[DFT (r2SCAN)] Sc3MgCo2 (P4/mmm): unscreened intraband plasma energy = 3.89 eV, lowest unscreened intraband plasma energy over electric-field directions = 3.28 eV, lowest plasmon excitation energy = 13.08 eV, opaque-surface solar absorptance α_sol = 48 %, VLT (10 nm film) = 27 %, width of the hyperbolic region = 0.00 eV
[DFT (r2SCAN)] LaYNiRh (Amm2): unscreened intraband plasma energy = 4.00 eV, lowest unscreened intraband plasma energy over electric-field directions = 3.64 eV, lowest plasmon excitation energy = 10.07 eV, −ε1/ε2 at 633 nm = 0.07, opaque-surface solar absorptance α_sol = 42 %, VLT (10 nm film) = 20 %
[DFT (r2SCAN)] Pd4Cu3In2 (C2/m): unscreened intraband plasma energy = 6.74 eV, lowest unscreened intraband plasma energy over electric-field directions = 5.63 eV, −ε1/ε2 at 633 nm = 0.80, opaque-surface solar absorptance α_sol = 30 %, VLT (10 nm film) = 35 %, width of the hyperbolic region = 0.00 eV
[DFT (r2SCAN)] SrCa2MgAg4 (R-3m): unscreened intraband plasma energy = 4.32 eV, lowest unscreened intraband plasma energy over electric-field directions = 4.15 eV, lowest plasmon excitation energy = 7.55 eV, −ε1/ε2 at 633 nm = 1.1, opaque-surface solar absorptance α_sol = 26 %, VLT (10 nm film) = 39 %